Simulation summary

O2 on Ru(10-15) at an initial Cp coverage of 1.8 nm⁻², surface cell area 1.69 nm² | rev-vdW-DF2 (remark: the program warned about an electronic state; an adsorbed state may be short-lived; only a state on top of the layer, and a chemisorbed one may have been missed; it may split as it lands) | net Bader charge on the adsorbate: -0.21 e | work function change on adsorption: 0.38 eV | highest harmonic wavenumber of the adsorbate: 1350 cm-1